Calculated properties

formula  system  functional  remark  N(EF) in cation plane 1 [per eV per cation]  N(EF) in cation plane 2 [per eV per cation]  N(EF) in cation plane 3 [per eV per cation]  N(EF) in cation plane 4 [per eV per cation]  N(EF) in cation plane 5 [per eV per cation]  N(EF) in cation plane 6 [per eV per cation]
ferroelectric o-phase (Pca21) Hf0.5Zr0.5O2 (001) layer between two grounded Mo (110) contacts  8 cation planes thick, ordered alloy, bcc Mo strained to fit the film, abrupt single-domain model, polarization counted from cubic fluorite, with Sr in place of all the outermost cations and 1 O removed for each outermost cation at its top interface, polarized toward the top interface, planes counted from the interface that the polarization points away from  r²SCAN+rVV10  not checked against measurements; the film became distorted at an interface  0.081  0.0041  0.00021  1.8e-05  3.3e-05  0.00028